DFT results

1. GaN, substitutional manganese impurity at the gallium site (Mn_Ga), charge 0, spin 2, about C3v symmetry, nucleus: Ga with 4 N at 1.94 to 1.95 Å, 4.5 Å from the atom with the most spin, mean of 3 alike: HSE06 (remark: the isotropic part lacks core polarization) isotropic ⁶⁹Ga hyperfine coupling a 0.23 MHz, axial ⁶⁹Ga hyperfine coupling b (A∥ = a + 2b) 0.21 MHz
2. β-Ga2O3 in C2/m, C on O's site, charge +1, spin 1/2, on the O site with 3 Ga at a mean 1.87 Å, about Cs symmetry, nucleus: Ga with 5 O at 1.90 to 2.07 Å, 2.99 Å from the atom with the most spin: r²SCAN on HSE06 geometries (remark: this charge is never the stable one; the isotropic part lacks core polarization; in a test radical the isotropic part was over 25% off the all-electron value) isotropic ⁶⁹Ga hyperfine coupling a 37.7 MHz, axial ⁶⁹Ga hyperfine coupling b (A∥ = a + 2b) 2.12 MHz
3. GaInO₄Zn in P2/m, defect pair of a gallium antisite on the zinc site and the oxygen self-interstitial (Ga_Zn–Oᵢ), Ga and Zn ordered in rows, charge 0, spin 1/2, about C1 symmetry, nucleus: Ga with 5 O at 1.82 to 2.25 Å, 4.21 Å from the atom with the most spin: HSE06 (remark: this charge is never the stable one; the isotropic part lacks core polarization) isotropic ⁶⁹Ga hyperfine coupling a 19.1 MHz, axial ⁶⁹Ga hyperfine coupling b (A∥ = a + 2b) 2.29 MHz